compound	symmetry	theory	DOS within ~0.4 eV of E<sub>F</sub> [states/eV per atom]	spin polarization near the Fermi level [%]	largest atomic spin magnetic moment [μ_B]
intermetallic Pt<sub>3</sub>Ni<sub>4</sub>	R-3m, rhombohedral	r²SCAN	0.934	-45.39	0.996